Within PBEsol, the (110) surface of RuCoGa2 (Fm-3m) (10.3 Å film) is found to have an average DOS within approximately ±0.2 eV of the Fermi level of 0.998 states/eV per atom. tetragonal Zr4AgZn (P4/mmm) was studied in LDA, where its average DOS within approximately ±0.2 eV of the Fermi level equals 0.857 states/eV per atom. Within HSE03, the orthorhombic CoNi (001) surface (Pnma) (d_slab = 9.9 Å) (remark: doubtful) is found to have an average DOS within approximately ±0.2 eV of the Fermi level of 0.292 states/eV per atom and a spin polarisation of the electronic states near the Fermi level of -11.09 %. Within SCAN+rVV10, monoclinic Ti3Al7 (C2/m) is found to have an average DOS within approximately ±0.2 eV of the Fermi level of 0.446 states/eV per atom. Within r2SCAN, the orthorhombic SrNi2Si (100) surface (Pmmn) (d_slab = 6.0 Å) is found to have an average DOS within approximately ±0.2 eV of the Fermi level of 0.609 states/eV per atom. the tetragonal Ta4Pt (100) surface (I4/m) (d_slab = 10.6 Å) was studied in LDA, where its average DOS within approximately ±0.2 eV of the Fermi level equals 0.814 states/eV per atom. Within r2SCAN+rVV10+SOC, orthorhombic Au2ZnAl2 (Pmmn) is found to have an average DOS within approximately ±0.2 eV of the Fermi level of 0.227 states/eV per atom. Within vdW-DF3-opt1, the tetragonal MgPt5Ag2 (100) surface (I4/mmm) (d_slab = 7.9 Å) is found to have an average DOS within approximately ±0.2 eV of the Fermi level of 0.864 states/eV per atom. Within HSEsol, trigonal Ni3Ga2Al (P-3m1) is found to have an average DOS within approximately ±0.2 eV of the Fermi level of 0.300 states/eV per atom. the tetragonal Pt4AgCu5 (101) surface (P4/mmm) (d_slab = 5.4 Å) was studied in PBEsol, where its average DOS within approximately ±0.2 eV of the Fermi level equals 0.882 states/eV per atom. tetragonal TiAl3N4 (I4/mmm) was studied in optB88-vdW, where its average DOS within approximately ±0.2 eV of the Fermi level equals 0.301 states/eV per atom. The (010) surface of Sr3In4Ge2 (C2/m) (4.6 Å film) was studied in WC, where its average DOS within approximately ±0.2 eV of the Fermi level equals 0.793 states/eV per atom.